Q: What does HSE06 hybrid DFT give for PtCu (P4/mmm) (on the lattice of PtPd)?
A: The calculated energy band gap is 0.0 eV.

Task: estimate the r2SCAN meta-GGA result for CsPbBr3 (Cmcm) (+1.2% biaxial strain in the (010) plane) (remark: without LO-TO splitting).
Answer: highest-frequency Γ mode without LO–TO splitting 140 cm^-1

Q: What does DFT (PBEsol) give for AgAlS₂ (P3m1) (-0.75% biaxial strain in the (11-20) plane)?
A: The strain energy is 1.181 meV per atom and the ⟨σ∥⟩ (tension positive) is -1.354 GPa.

Task: estimate the HSE06 hybrid DFT result for Au₂ZnGa₂ (P3̄m1).
Answer: V/N 18 Å3/atom